Simulation summary

With PBEsol, we obtain for MgMoN₂ [P6₃/mmc, no. 194] (+2.4% biaxial strain in the (11-20) plane) (remark: without LO-TO splitting) a top optical phonon of 746 cm-1.
With HSE06, we obtain for Fe₂WZr [P4/mmm, no. 123] (remark: doubtful; without LO-TO splitting) a top optical phonon of 233 cm-1.
Calculations on BiMoN₃ [Pmc2₁, no. 26] with HSE06 (remark: without LO-TO splitting) yield a top optical phonon of 962 cm-1.
With PBEsol, we obtain for Al₆PSb₅ [Pmm2, no. 25] (remark: without LO-TO splitting) a top optical phonon of 398 cm-1.
Calculations on CrB-type CoY with SevenNet-l3i5 (machine-learned potential) (remark: without LO-TO splitting) yield a top optical phonon of 178 cm-1.
Calculations on AgAu₂Mg₂Sc₂Zn [P-4m2, no. 115] with PBEsol (remark: without LO-TO splitting) yield a top optical phonon of 262 cm-1.
With SevenNet-0 (machine-learned potential), we obtain for MnPt₅ [Cmmm, no. 65] (remark: without LO-TO splitting) a top optical phonon of 168 cm-1.
With r2SCAN, we obtain for HgS₄Sn₃ [Cmmm, no. 65] (remark: without LO-TO splitting) a top optical phonon of 230 cm-1.
Calculations on CCr₂Ga [C2/m, no. 12] with r2SCAN (remark: without LO-TO splitting) yield a top optical phonon of 610 cm-1.
With HSE06, we obtain for CoFe₂ [I4/mmm, no. 139] (at 4 GPa) (remark: without LO-TO splitting) a top optical phonon of 331 cm-1.
With PET-OMat-S (machine-learned potential), we obtain for CuAl2-type NiTa₂ (remark: without LO-TO splitting) a top optical phonon of 322 cm-1.
Calculations on AgF₆Te [Fm-3m, no. 225] with HISS (remark: without LO-TO splitting) yield a top optical phonon of 529 cm-1.
Calculations on AgAsIn₂Se₂ [I-4m2, no. 119] with r2SCAN (remark: without LO-TO splitting) yield a top optical phonon of 220 cm-1.
With HSE06, we obtain for SnTi₃Zn₂ [P4/mmm, no. 123] (remark: without LO-TO splitting) a top optical phonon of 229 cm-1.
Calculations on Cu₄InNb [F-43m, no. 216] with HSE06 (remark: without LO-TO splitting) yield a top optical phonon of 305 cm-1.
With r2SCAN+D4, we obtain for Li2MgZnN2 [R3m] (remark: without LO-TO splitting) a top optical phonon of 573 cm-1.
With PBEsol, we obtain for AgCu3Al2 [P3m1] (remark: without LO-TO splitting) a top optical phonon of 312 cm-1.
With EAM (force field), we obtain for Ag₇Ni [Fm-3m, no. 225] (remark: without LO-TO splitting) a top optical phonon of 192 cm-1.
Calculations on Cd₂S₂SeZn [P1, no. 1] with r2SCAN (remark: without LO-TO splitting) yield a top optical phonon of 311 cm-1.
As measured, unstrained ZrC (Fm-3m) has a zone-centre TO phonon of 13 THz (zone-centre optical mode, TO and LO not distinguished). With HSE06, we obtain for rock-salt ZrC [Fm-3m] (+1% uniaxial strain along [111]) (remark: without LO-TO splitting) a top optical phonon of 413 cm-1.
Calculations on Cs₂Hg₃S₈Zr₂ [P-1, no. 2] with r2SCAN (remark: without LO-TO splitting) yield a top optical phonon of 382 cm-1.
With PET-OMAD-S (machine-learned potential), we obtain for AgAuMgZr [F-43m, no. 216] (remark: without LO-TO splitting) a top optical phonon of 238 cm-1.
Calculations on CuS₂Sc [I-42d, no. 122] (on the lattice of CuInS2) with r2SCAN (remark: without LO-TO splitting) yield a top optical phonon of 352 cm-1.
With HSE06+D3, we obtain for LaBrI2 [Cmcm] (remark: without LO-TO splitting) a top optical phonon of 166 cm-1.